Within LAK on r2SCAN geometries, InAlP2:Si (P-4m2, 12.5% of Al sites, [Si] = 1.4×10²¹ cm⁻³) (ordered alloy, periodic array of neutral dopants, at the undoped r2SCAN lattice, no spin-orbit coupling) (remark: not checked against measurements) is found to have a Si character of the CBM of 5.9 % and a conduction-band-edge spin splitting ΔEc (minority − majority) of 0.011 eV.